Calculated properties

* Si, substitutional Mn dopant, global-minimum configuration found for each charge state: HSE06 (remark: it may have changed its form) transition level above the valence band top at -1% strain under uniaxial stress along [110] in the most favourable orientation (-1/-2) 0.992 eV
* BN [F-43m], B on N's site, in its lowest form at each charge: HSE06 (remark: the spin is unsure; it may have changed its form; not checked against measurements) transition level above the valence band top at -1% strain under uniaxial stress along [110] in the most favourable orientation (0/-1) 2.450 eV